DFT results

formula & symmetry & case & method & remark & result & observed \\
\hline
ZrNbNi2Si4 & #99 & - & PET-OMat-S (machine-learned potential) & without LO-TO splitting & top zone-centre optical mode 378 1/cm & - \\
NiBiO4 & #109 & - & MACE-MPA-0 (machine-learned potential) & - & bulk modulus B 102 GPa & - \\
CH7F5N6O2S & P-1 & at 1 GPa & LDA & - & calculated band gap 3.18 eV & - \\
CuBC4N4 & #215 & - & HSE06 & - & mean atomic volume 16.1 Å³/atom & - \\
Ir2Ni & #164 & +1.5% (11-20) biaxial strain & HSE12s & - & density of electronic states g(E) within roughly 0.2 eV on either side of the Fermi level 0.696 states/eV per atom; average Fermi velocity 6.355 10⁵ m/s; ΔE vs. the undeformed cell 12.64 meV/atom; mean in-plane stress σ∥ (positive = tensile) 10.12 GPa & - \\
tetragonal CaTiO3 & #140 & sheared by +1.5% between the [100] and [001] axes & HSE06+BSE & - & lowest direct exciton binding energy 0.492 eV; index of refraction n at a wavelength of 589 nm accounting for electron-hole attraction 2.475 & unstrained CaTiO3 (perovskite, Pnma): refractive index = 2.38 (at 589 nm, mean index) \\
Sc4CAs2 & #139 & - & PBEsol & - & elastic stiffness constant C33 223.0 GPa; elastic stiffness constant C44 33.52 GPa; νH 0.268; isotropic aggregate VP 6.164 km/s; transverse acoustic velocity vT in polycrystalline form 3.468 km/s; Debye temperature from elastic constants 437.1 K & - \\
Sc2ZnSb4 & #115 & +1.6% (001) biaxial strain, out-of-plane dimension fixed & PBEsol & doubtful: the k-mesh, or the interpolation on it, may be too coarse & density of electronic states g(E) within roughly 0.2 eV on either side of the Fermi level 0.345 states/eV per atom & - \\